DFT results

* BaCaSe2O6 (R-3): PBEsol hole conductivity effective mass (directional harmonic mean) 3.145 m_0, arithmetic mean of the Voigt and Reuss shear moduli 23.68 GPa, polycrystalline Young's modulus (Hill) 62.00 GPa, stiffness matrix element C11 114.1 GPa, stiffness matrix element C12 47.42 GPa